Simulation summary

Q: What does r2SCAN meta-GGA give for VFeGaC in P-3m1?
A: The atomic volume is 11.2 Å³ per atom.

Task: estimate the HSE06 hybrid DFT result for Eu₂CdZnGe₂ in P3m1.
Answer: theoretical band gap 0.00 eV